First-principles data

## SiO2(101) (α-cristobalite, 4.9 single silanols/nm²), reaction O-H* + SiMe4 → O-SiMe3* + CH4 (first ligand exchange), 1.63 nm² cell
r²SCAN+rVV10 results
remark: charges from the smooth valence density
Bader charge on the reacting O atom in the transition state: -1.53 e
Bader charge on the reacting H atom in the transition state: 0.18 e
Bader charge on the reacting Si atom in the transition state: 2.74 e
Bader charge on the reacting C atom in the transition state: -0.35 e